| crystal | space group | method | result |
|---|---|---|---|
| Cs2Ag2PbF6 (cesium silver lead fluoride) | C2/m, monoclinic | r²SCAN | energy above the convex hull 69 meV atom⁻¹; E_coh per atom 3.51 eV per atom; mass per unit volume 5.70 g cm⁻³; formation enthalpy with spin-orbit coupling -2.092 eV per atom |
| ScZn3 | Cmcm | r²SCAN | (ρλ)_max (worst transport axis) 16.5 ×10⁻¹⁶ Ω m² |
| Ba2Pd3In intermetallic | R-3m, rhombohedral | r²SCAN | wavelength of the reflectance dip 630 nm; reflectance at the dip minimum 45 % |
| Sc2HfTiN4 (scandium hafnium titanium nitride) | P2/m, monoclinic | r²SCAN | heat of formation -2.08 eV per atom |
| Ag2Br2ITl | P21/m, monoclinic | r2SCAN+rVV10 | mean Bader effective charge QB of Tl 0.70 e; mean Bader effective charge QB of Ag 0.36 e; mean Bader effective charge QB of I -0.30 e; mean Bader effective charge QB of Br -0.56 e |
| Pd6GaAl2 intermetallic | P42/mnm, tetragonal | r²SCAN | heat of formation -0.72 eV per atom |
| Y4O4Se3 | Amm2 | r²SCAN | effective mass of electrons along the crystallographic a axis 0.080 m0; electron effective mass along b 1.9 m0; electron effective mass me* along the c direction 6.3 m0 |
| La2Mn2Ni15 intermetallic | R-3m, rhombohedral | r²SCAN | electronic DOS at the Fermi energy 0.77 per eV per atom |
| Ni3O8Te | P2, monoclinic | r2SCAN+U | plasma energy ħω_p 0.45 eV; root-mean-square Fermi velocity 1.83 ×10⁵ m/s; ρ0 × λ 481 ×10⁻¹⁶ Ω m²; smallest principal plasma frequency 0.38 eV; maximum plasma frequency 0.50 eV; resistivity scaling figure of merit ρλ for the best axis 402 ×10⁻¹⁶ Ω m² |
| CuAu3Zn intermetallic | C2/c, monoclinic | r²SCAN | mean Bader effective charge QB of Cu 0.36 e; mean Bader effective charge QB of Au -0.34 e; mean Bader effective charge QB of Zn 0.67 e |
| In2Ga6Sn intermetallic | P-3m1, trigonal | r²SCAN | heat of formation 0.11 eV per atom |
| AcMgPuO6 | P312 | r²SCAN | net magnetization 0.11 μB per atom |
| C10H10Cd2N4O10 | P21/c, monoclinic | r2SCAN+rVV10 | second-order elastic constant C44 6.8 GPa; second-order elastic constant C55 25.0 GPa; second-order elastic constant C66 9.7 GPa; second-order elastic constant C15 -16.2 GPa; second-order elastic constant C25 -3.6 GPa; second-order elastic constant C35 -17.8 GPa |
| Rb2ClF6 | I4/mmm | r²SCAN | magnitude of CQ(Cl) 104 MHz; highest nuclear quadrupole resonance frequency of chlorine 52.1 MHz |
| Zr2Cr30P19 (zirconium chromium phosphide) | P-6, hexagonal | r²SCAN | slope of ln(magnetic moment) vs. ln(volume) 2.33; B 109 GPa |
| Li3O3Sb | I-43m, cubic | r²SCAN | energy above the convex hull 34 meV atom⁻¹; E_coh per atom 4.14 eV per atom; mass per unit volume 4.01 g cm⁻³; formation enthalpy with spin-orbit coupling -1.884 eV per atom |
| Sr2NiAgAs4 (strontium nickel silver arsenide) | Amm2, orthorhombic | r²SCAN | orbital-resolved DOS at EF for Sr 4d (eV⁻¹ per Sr atom) 0.20; orbital-resolved DOS at EF for Ni 3d (eV⁻¹ per Ni atom) 0.84; orbital-resolved DOS at EF for Ag 4d (eV⁻¹ per Ag atom) 0.12; orbital-resolved DOS at EF for As 4s (eV⁻¹ per As atom) 0.040; orbital-resolved DOS at EF for As 4p (eV⁻¹ per As atom) 0.51 |
| NaO11P3U | P21/c, monoclinic | r²SCAN | EFG tensor eigenvalue Vzz for Na -0.72 ×10²¹ V/m²; η of the EFG at Na 0.64; magnitude of CQ(Na) 1.82 MHz; highest nuclear quadrupole resonance frequency of sodium 0.971 MHz; EFG tensor eigenvalue Vzz for U 98.4 ×10²¹ V/m²; η of the EFG at U 0.08 |
| NaMg4Bi3 | R-3m | r2SCAN+rVV10 shifted to the HSE06 gap | calculated optical absorption onset relative to Eg 0.71 eV; E_onset (direct absorption, α = 10/μm) 1.85 eV; direct contribution to the absorption coefficient at 589 nm 16 per μm; theoretical maximum power conversion efficiency of a 0.5 μm thick solar cell from direct absorption 11.2 % |
| Cr2GeS6V | R3, rhombohedral | r²SCAN | effective mass of holes in the a–b plane 6.4 m0; hole effective mass along the c axis 4.4 m0 |
| Zn7Ga5 intermetallic | C2/m, monoclinic | r²SCAN | (ρλ)_max (worst transport axis) 14.6 ×10⁻¹⁶ Ω m² |
| VCrRuAl intermetallic | F-43m, cubic | r²SCAN | CIE L* 76; a* 1; CIE b* -1; CIELAB chroma 2 |
| CaYAuSn | F-43m | r²SCAN | wavelength of the reflectance dip 700 nm; reflectance at the dip minimum 43 % |
| Sc6Ni5Ga intermetallic | Cmmm, orthorhombic | r²SCAN | wavelength of the reflectance dip 600 nm; reflectance at the dip minimum 33 % |